formula, space group, method, result
K2Nb3O9Sn, "Pmm2, #25", DFT-r2SCAN, "spin polarisation of the current, negative for the minority spin 0.00 %; lowest plasma frequency of any direction 0.92 eV; highest plasma frequency of any direction 2.72 eV; resistivity times mean free path 36.5 10⁻¹⁶ Ω m²; resistivity times mean free path, along the best axis 24.8 10⁻¹⁶ Ω m²; resistivity times mean free path, along the worst axis 213.6 10⁻¹⁶ Ω m²"
PbBiTe2, R-3m, r2SCAN+rVV10, "spin polarisation of the current, negative for the minority spin 0.00 %; root-mean-square Fermi velocity 9.72 10⁵ m/s; lowest plasma frequency of any direction 4.71 eV; resistivity times mean free path 12.1 10⁻¹⁶ Ω m²; resistivity times mean free path, along the best axis 10.1 10⁻¹⁶ Ω m²; resistivity times mean free path, along the worst axis 20.2 10⁻¹⁶ Ω m²"
Ti2Ni2In, P4/mbm, DFT-r2SCAN, "spin polarisation of the current, negative for the minority spin 0.00 %; lowest plasma frequency of any direction 2.06 eV; highest plasma frequency of any direction 5.24 eV; resistivity times mean free path 15.6 10⁻¹⁶ Ω m²; resistivity times mean free path, along the best axis 7.3 10⁻¹⁶ Ω m²; resistivity times mean free path, along the worst axis 35.9 10⁻¹⁶ Ω m²"
Au5LiSi, "P4/mmm, #123", DFT-r2SCAN, "spin polarisation of the current, negative for the minority spin 0.00 %; lowest plasma frequency of any direction 7.00 eV; highest plasma frequency of any direction 7.01 eV; resistivity times mean free path 11.4 10⁻¹⁶ Ω m²; resistivity times mean free path, along the best axis 11.3 10⁻¹⁶ Ω m²; resistivity times mean free path, along the worst axis 11.6 10⁻¹⁶ Ω m²"
θ-TaN, P-6m2, DFT-r2SCAN, "spin polarisation of the current, negative for the minority spin 0.00 %; lowest plasma frequency of any direction 0.79 eV; highest plasma frequency of any direction 1.02 eV; resistivity times mean free path 242.7 10⁻¹⁶ Ω m²; resistivity times mean free path, along the best axis 204.0 10⁻¹⁶ Ω m²; resistivity times mean free path, along the worst axis 391.5 10⁻¹⁶ Ω m²"
CaInTe2, "P-3m1, #164", DFT-r2SCAN, "spin polarisation of the current, negative for the minority spin 0.00 %; lowest plasma frequency of any direction 0.23 eV; highest plasma frequency of any direction 2.51 eV; resistivity times mean free path 61.2 10⁻¹⁶ Ω m²; resistivity times mean free path, along the best axis 41.1 10⁻¹⁶ Ω m²; root-mean-square Fermi velocity 4.07 10⁵ m/s"
LuTe2, P-3m1, r2SCAN+D4, "spin polarisation of the current, negative for the minority spin 0.00 %; root-mean-square Fermi velocity 5.02 10⁵ m/s; plasma frequency along a 3.98 eV; plasma frequency along b 3.98 eV; plasma frequency along c 3.19 eV; lowest plasma frequency of any direction 3.19 eV"
As3Hf2, "P4/nmm, #129", r2SCAN+rVV10, "spin polarisation of the current, negative for the minority spin 0.00 %; root-mean-square Fermi velocity 9.37 10⁵ m/s; lowest plasma frequency of any direction 0.86 eV; resistivity times mean free path 20.6 10⁻¹⁶ Ω m²; resistivity times mean free path, along the best axis 13.9 10⁻¹⁶ Ω m²; resistivity times mean free path, along the worst axis 430.5 10⁻¹⁶ Ω m²"
Sc3TaTi, "Pnma, #62", DFT-r2SCAN, "spin polarisation of the current, negative for the minority spin 0.00 %; lowest plasma frequency of any direction 0.93 eV; highest plasma frequency of any direction 1.90 eV; resistivity times mean free path 44.2 10⁻¹⁶ Ω m²; resistivity times mean free path, along the best axis 26.8 10⁻¹⁶ Ω m²; resistivity times mean free path, along the worst axis 97.2 10⁻¹⁶ Ω m²"
CoHoSi, "Pnma, #62", DFT-r2SCAN, "spin polarisation of the current, negative for the minority spin 0.00 %; lowest plasma frequency of any direction 1.91 eV; highest plasma frequency of any direction 2.54 eV; resistivity times mean free path 22.6 10⁻¹⁶ Ω m²; resistivity times mean free path, along the best axis 18.2 10⁻¹⁶ Ω m²; resistivity times mean free path, along the worst axis 29.5 10⁻¹⁶ Ω m²"
LiNdTe5Se, P21/m, DFT-r2SCAN, "spin polarisation of the current, negative for the minority spin 0.00 %; lowest plasma frequency of any direction 0.23 eV; highest plasma frequency of any direction 5.50 eV; resistivity times mean free path 38.9 10⁻¹⁶ Ω m²; resistivity times mean free path, along the best axis 25.0 10⁻¹⁶ Ω m²; root-mean-square Fermi velocity 12.78 10⁵ m/s"
AsIn3S2, "Immm, #71", DFT-r2SCAN, "spin polarisation of the current, negative for the minority spin 0.00 %; lowest plasma frequency of any direction 4.40 eV; highest plasma frequency of any direction 6.38 eV; resistivity times mean free path 17.9 10⁻¹⁶ Ω m²; resistivity times mean free path, along the best axis 12.2 10⁻¹⁶ Ω m²; resistivity times mean free path, along the worst axis 25.0 10⁻¹⁶ Ω m²"
Ba2C7N2, "P-3m1, #164", DFT-r2SCAN, "spin polarisation of the current, negative for the minority spin 0.00 %; lowest plasma frequency of any direction 0.71 eV; highest plasma frequency of any direction 4.60 eV; resistivity times mean free path 30.9 10⁻¹⁶ Ω m²; resistivity times mean free path, along the best axis 21.2 10⁻¹⁶ Ω m²; resistivity times mean free path, along the worst axis 380.9 10⁻¹⁶ Ω m²"
AgAuHg, "Ama2, #40", r2SCAN+rVV10, "spin polarisation of the current, negative for the minority spin 0.00 %; root-mean-square Fermi velocity 12.62 10⁵ m/s; lowest plasma frequency of any direction 7.36 eV; resistivity times mean free path 9.9 10⁻¹⁶ Ω m²; resistivity times mean free path, along the best axis 8.2 10⁻¹⁶ Ω m²; resistivity times mean free path, along the worst axis 11.8 10⁻¹⁶ Ω m²"
InS2Ti, "P6_3/mmc, #194", DFT-r2SCAN, "spin polarisation of the current, negative for the minority spin 0.00 %; lowest plasma frequency of any direction 1.78 eV; highest plasma frequency of any direction 4.83 eV; resistivity times mean free path 15.4 10⁻¹⁶ Ω m²; resistivity times mean free path, along the best axis 11.1 10⁻¹⁶ Ω m²; resistivity times mean free path, along the worst axis 67.9 10⁻¹⁶ Ω m²"
tetragonal germanium phosphide, -, DFT-r2SCAN, "spin polarisation of the current, negative for the minority spin 0.00 %; lowest plasma frequency of any direction 3.11 eV; highest plasma frequency of any direction 9.81 eV; resistivity times mean free path 11.2 10⁻¹⁶ Ω m²; resistivity times mean free path, along the best axis 7.9 10⁻¹⁶ Ω m²; resistivity times mean free path, along the worst axis 64.7 10⁻¹⁶ Ω m²"
Sn2SbSe, R-3m, DFT-r2SCAN, "spin polarisation of the current, negative for the minority spin 0.00 %; lowest plasma frequency of any direction 5.98 eV; highest plasma frequency of any direction 6.23 eV; resistivity times mean free path 11.0 10⁻¹⁶ Ω m²; resistivity times mean free path, along the best axis 10.7 10⁻¹⁶ Ω m²; resistivity times mean free path, along the worst axis 11.5 10⁻¹⁶ Ω m²"
Hf2Sb3, "P4/nmm, #129", r2SCAN+rVV10, "spin polarisation of the current, negative for the minority spin 0.00 %; root-mean-square Fermi velocity 6.25 10⁵ m/s; lowest plasma frequency of any direction 1.13 eV; resistivity times mean free path 24.7 10⁻¹⁶ Ω m²; resistivity times mean free path, along the best axis 17.3 10⁻¹⁶ Ω m²; resistivity times mean free path, along the worst axis 175.4 10⁻¹⁶ Ω m²"
SrCa3Al2Ge2O12, R3m, r2SCAN+rVV10, "spin polarisation of the current, negative for the minority spin -23 %; root-mean-square Fermi velocity 2.38 10⁵ m/s; lowest plasma frequency of any direction 2.29 eV; resistivity times mean free path 22.0 10⁻¹⁶ Ω m²; resistivity times mean free path, along the best axis 21.4 10⁻¹⁶ Ω m²; resistivity times mean free path, along the worst axis 23.4 10⁻¹⁶ Ω m²"
ZrPd5Si, P4/mmm, DFT-r2SCAN, "spin polarisation of the current, negative for the minority spin 0.00 %; lowest plasma frequency of any direction 2.76 eV; highest plasma frequency of any direction 3.01 eV; resistivity times mean free path 33.7 10⁻¹⁶ Ω m²; resistivity times mean free path, along the best axis 32.2 10⁻¹⁶ Ω m²; resistivity times mean free path, along the worst axis 37.0 10⁻¹⁶ Ω m²"
Ti4Pd5Sb5, I-4, DFT-r2SCAN, "spin polarisation of the current, negative for the minority spin 0.00 %; lowest plasma frequency of any direction 1.16 eV; highest plasma frequency of any direction 1.59 eV; resistivity times mean free path 45.1 10⁻¹⁶ Ω m²; resistivity times mean free path, along the best axis 31.5 10⁻¹⁶ Ω m²; resistivity times mean free path, along the worst axis 57.7 10⁻¹⁶ Ω m²"
Ag2HgZn2, "I4/mmm, #139", r2SCAN+rVV10, "spin polarisation of the current, negative for the minority spin 0.00 %; root-mean-square Fermi velocity 12.96 10⁵ m/s; lowest plasma frequency of any direction 8.10 eV; resistivity times mean free path 9.6 10⁻¹⁶ Ω m²; resistivity times mean free path, along the best axis 9.2 10⁻¹⁶ Ω m²; resistivity times mean free path, along the worst axis 10.5 10⁻¹⁶ Ω m²"
Ge3Sb4, R-3m, DFT-r2SCAN, "spin polarisation of the current, negative for the minority spin 0.00 %; lowest plasma frequency of any direction 5.74 eV; highest plasma frequency of any direction 6.05 eV; resistivity times mean free path 14.3 10⁻¹⁶ Ω m²; resistivity times mean free path, along the best axis 13.8 10⁻¹⁶ Ω m²; resistivity times mean free path, along the worst axis 15.5 10⁻¹⁶ Ω m²"
Ca2Sr, "Immm, #71", DFT-r2SCAN, "spin polarisation of the current, negative for the minority spin 0.00 %; lowest plasma frequency of any direction 3.56 eV; highest plasma frequency of any direction 3.87 eV; resistivity times mean free path 17.4 10⁻¹⁶ Ω m²; resistivity times mean free path, along the best axis 16.0 10⁻¹⁶ Ω m²; resistivity times mean free path, along the worst axis 18.5 10⁻¹⁶ Ω m²"
Ge2Se3, R-3m, r2SCAN+rVV10, "spin polarisation of the current, negative for the minority spin 0.00 %; root-mean-square Fermi velocity 5.26 10⁵ m/s; lowest plasma frequency of any direction 2.78 eV; resistivity times mean free path 20.1 10⁻¹⁶ Ω m²; resistivity times mean free path, along the best axis 17.4 10⁻¹⁶ Ω m²; resistivity times mean free path, along the worst axis 29.2 10⁻¹⁶ Ω m²"
F3Nb2O3, "R-3m, #166", r2SCAN+rVV10, "spin polarisation of the current, negative for the minority spin 0.00 %; root-mean-square Fermi velocity 4.74 10⁵ m/s; lowest plasma frequency of any direction 2.85 eV; resistivity times mean free path 19.7 10⁻¹⁶ Ω m²; resistivity times mean free path, along the best axis 17.6 10⁻¹⁶ Ω m²; resistivity times mean free path, along the worst axis 25.8 10⁻¹⁶ Ω m²"
Ag3Zn5Al3, R3m, DFT-r2SCAN, "spin polarisation of the current, negative for the minority spin 0.00 %; lowest plasma frequency of any direction 6.39 eV; highest plasma frequency of any direction 6.88 eV; resistivity times mean free path 12.5 10⁻¹⁶ Ω m²; resistivity times mean free path, along the best axis 12.5 10⁻¹⁶ Ω m²; resistivity times mean free path, along the worst axis 12.5 10⁻¹⁶ Ω m²"
PtGe2, Pnnm, DFT-r2SCAN, "spin polarisation of the current, negative for the minority spin 0.00 %; lowest plasma frequency of any direction 3.91 eV; highest plasma frequency of any direction 5.00 eV; resistivity times mean free path 17.1 10⁻¹⁶ Ω m²; resistivity times mean free path, along the best axis 14.0 10⁻¹⁶ Ω m²; resistivity times mean free path, along the worst axis 19.9 10⁻¹⁶ Ω m²"
D019 Ni3Zr, "P6_3/mmc, #194", DFT-r2SCAN, "spin polarisation of the current, negative for the minority spin 0.00 %; lowest plasma frequency of any direction 2.16 eV; highest plasma frequency of any direction 2.87 eV; resistivity times mean free path 31.2 10⁻¹⁶ Ω m²; resistivity times mean free path, along the best axis 18.1 10⁻¹⁶ Ω m²; resistivity times mean free path, along the worst axis 48.8 10⁻¹⁶ Ω m²"
silicon diphosphide, "Pnnm, #58", DFT-r2SCAN, "spin polarisation of the current, negative for the minority spin 0.00 %; lowest plasma frequency of any direction 2.63 eV; highest plasma frequency of any direction 4.28 eV; resistivity times mean free path 31.4 10⁻¹⁶ Ω m²; resistivity times mean free path, along the best axis 23.2 10⁻¹⁶ Ω m²; resistivity times mean free path, along the worst axis 53.0 10⁻¹⁶ Ω m²"
AlCu5Si, "Cm, #8", DFT-r2SCAN, "spin polarisation of the current, negative for the minority spin 0.00 %; lowest plasma frequency of any direction 6.37 eV; highest plasma frequency of any direction 7.29 eV; resistivity times mean free path 10.5 10⁻¹⁶ Ω m²; resistivity times mean free path, along the best axis 9.8 10⁻¹⁶ Ω m²; resistivity times mean free path, along the worst axis 12.1 10⁻¹⁶ Ω m²"
Ba2BiHfO6, "Fm-3m, #225", DFT-r2SCAN, "spin polarisation of the current, negative for the minority spin 0.00 %; lowest plasma frequency of any direction 2.69 eV; highest plasma frequency of any direction 2.69 eV; resistivity times mean free path 30.1 10⁻¹⁶ Ω m²; resistivity times mean free path, along the best axis 30.1 10⁻¹⁶ Ω m²; resistivity times mean free path, along the worst axis 30.1 10⁻¹⁶ Ω m²"